DFT results

Task: estimate the HSE06 result for a Ga dangling bond (backed by three N) with added NH2 near the interface of HfO2 on GaN(0001) (interface 1 (HfO2 on Ga-polar GaN(0001)), 0.7 Å into the GaN) (remark: one site in one model; the site was built around H, so may be tight; a lower structure may be missing; its depth differs with its charge; not checked against measurements).
Answer: NH2-radical binding energy (bound if >0), q = +1 before and after binding 1.45 eV